At the DD-PBE0 on HSE06 geometries level, the complex formed by an As substitutional on Si and a Mg substitutional on Si (As$_\text{Si}$–Mg$_\text{Si}$) in 4H-silicon carbide (4H polytype, charge +1, spin 1, on the hexagonal site of Si and the quasi-cubic site of Si, about Cs symmetry, nucleus: Si with 4 C at 1.85 to 1.89 Å, 3.77 Å from the atom with the most spin, mean of 2 alike) shows a spin density integrated over the atom's Voronoi cell of 0.007 electrons.
According to DD-PBE0 on HSE06 geometries, the complex formed by a Ba substitutional on Hf and interstitial Cu (Ba$_\text{Hf}$–Cu$_\text{i}$) in m-hafnium dioxide (charge 0, spin 1/2, about C1 symmetry, nucleus: Hf with 7 O at 2.05 to 2.30 Å, 3.8 Å from the atom with the most spin) has a spin density integrated over the atom's Voronoi cell of 0.004 electrons.
At the DD-PBE0 on HSE06 geometries level, the complex formed by a Pt substitutional and a S substitutional (Pt$_\text{Si}$–S$_\text{Si}$) in diamond cubic silicon (space group Fd$\bar{3}$m, No. 227) (charge -1, spin 1/2, about Cs symmetry, nucleus: Si with 4 Si at 2.36 to 2.39 Å, 4.03 Å from the atom with the most spin, mean of 2 alike) (remark: this charge is never the stable one) shows a spin density integrated over the atom's Voronoi cell of 0.017 electrons.